First-principles data

Task: estimate the PBEsol result for YGeS (P4/nmm).
Answer: incompressibility 88 GPa

Q: What does PBEsol give for CoPtNi2 (I4/mmm)?
A: The incompressibility is 240 GPa.

Task: estimate the PBEsol result for AlGaTe5 (I-4).
Answer: incompressibility 22 GPa

Task: estimate the MACE-MPA-0 (machine-learned potential) result for Fe2Rh5AuAl4 (I4/mmm) (remark: doubtful: it relaxed to a cell whose proportions differ from the given one's by over 8%).
Answer: incompressibility 191 GPa